DFT results

Task: estimate the PET-OMAD-S (machine-learned potential) result for a (001)-oriented C49 titanium disilicide surface (5.4 Å thick film).
Answer: E_surf 1.9 J/m^2

Task: estimate the MACE-MPA-0 (machine-learned potential) result for a (112̄0)-oriented ZrWC₂ surface [P6̄m2, #187] (4.6 Å thick film).
Answer: E_surf 2.5 J/m^2

Q: What does DFT (PBEsol) give for ScInAlAs₃ [P3m1, #156]?
A: The DOS near E_F (about ±0.4 eV) is 0.296 states/eV per atom.

Task: estimate the DFT (PBEsol) result for a neutral Cl vacancy (next to 1 Ge and 1 Hg) in Cs2HgGeCl6 [Amm2] (30-atom cell).
Answer: DOS near E_F (about ±0.4 eV) 0.057 states/eV per atom

Q: What does DFT (r2SCAN) give for Al6PN5 [Cm]?
A: The computed bandgap energy is 2.0 eV.

Q: What does DFT (PBEsol) give for a (001)-oriented ZrNb₂CN₂ surface [I4/mmm, #139] (6.7 Å thick film)?
A: The E_surf is 1.4 J/m^2.

Task: estimate the HSE06@PBE result for a (010)-oriented ordered Mg₀.₅Zn₀.₅O surface [Cm, #8] (4.9 Å thick film).
Answer: E_vac − E_CBM 3.2 eV

Q: What does DFT (PBEsol) give for ordered Sc₀.₅In₀.₅N [P4/mmm, #123]?
A: The enthalpy of formation is -0.9 eV atom⁻¹.